{"formula": "LaYNiCu", "sg": "Amm2", "case": "(010) surface, 11.3 Å film", "xc": "HSE06 hybrid DFT", "DOS within ~0.2 eV of E_F [states/eV per atom]": 0.585}
{"formula": "Zr-Nb-Mo compound ZrNb2Mo2", "case": "(001) film, ca. 9 Å thick, in the ordered crystal's own setting, outermost Mo sites occupied by Ta", "xc": "HSE06 hybrid DFT", "DOS within ~0.2 eV of E_F [states/eV per atom]": 0.943}
{"formula": "monoclinic Sc-Fe compound Sc5Fe", "sg": "C2/m", "xc": "r2SCAN meta-GGA", "DOS within ~0.2 eV of E_F [states/eV per atom]": 1.055}
{"formula": "rock-salt CeN", "case": "(110) surface plane, film thickness 5.3 Å", "xc": "DFT (PBEsol)", "remark": "doubtful: two programs disagree under PBEsol", "DOS within ~0.2 eV of E_F [states/eV per atom]": 2.741}